trigonal WTi2SiC4 (P3m1, no. 156) was studied in TM, where its ΔEf equals 0.06 eV atom⁻¹. Na2LiLu3S6 (C2/m) was studied in WC (remark: doubtful: it includes the strain energy of another functional's geometry), where its ΔEf equals -1.87 eV atom⁻¹. trigonal Pd2CuSn2 (P-3m1, no. 164) was studied in r2SCAN+SOC, where its ΔEf equals -0.33 eV atom⁻¹. Within LDA+SOC, trigonal HfMoSi2C4 (P3m1, no. 156) (remark: doubtful: it includes the strain energy of another functional's geometry) is found to have a ΔEf of 0.10 eV atom⁻¹. Within DFT (r2SCAN), tetragonal CaMgF4 (I4_1/a, no. 88) is found to have a ΔEf of -3.98 eV atom⁻¹. Within DFT-PBEsol, tetragonal Ti4MoPd (P4/mmm, no. 123) is found to have a ΔEf of -0.26 eV atom⁻¹. Within DFT-PBEsol, orthorhombic LuNbO4 (Cmc2_1, no. 36) is found to have a ΔEf of -3.09 eV atom⁻¹. triclinic In2SnGeAs2 (P1, no. 1) was studied in MACE-MPA-0 (machine-learned potential), where its ΔEf equals 0.05 eV atom⁻¹.